{"compound": "AsNO", "space_group": "I2_12_12_1, #24", "system": "lattice parameters set to PNO values", "method": "HSE06", "transverse speed of sound in a polycrystal [km/s]": 2.460, "elastic Debye temperature [K]": 353.0}